| crystal | symmetry | functional | remark | formation energy from the elements [eV atom⁻¹] | observed |
|---|---|---|---|---|---|
| VNiCa₂O₆ | P4/mmm, No. 123 | DFT (PBE) | - | -2.22 | - |
| BaPbHf2O6 | P4/mmm | vdW-DF-cx | doubtful: it includes the strain energy of another functional's geometry | -3.22 | - |
| ordered Ge₀.₅Sn₀.₅S | Pma2, No. 28 | rev-vdW-DF2 | - | -0.45 | - |
| rock-salt TiN | Fm3̄m, No. 225 | RPBE | - | -1.51 | formation enthalpy = -336.6 kJ/mol (face-centred cubic, 298 K) |
| MnSmCsSe₄ | P2₁2₁2₁, No. 19 | DFT (PBE) | - | -1.39 | - |
| ReSnS₂Se₂ | P3m1, No. 156 | PBE+D3(BJ) | - | -0.15 | - |
| Sc₅Lu₃S | P6̄2m, No. 189 | DFT (PBE) | - | -0.37 | - |
| HfAl₂CaO₆ | I4̄2m, No. 121 | SevenNet-l3i5 (machine-learned potential) | - | -3.05 | - |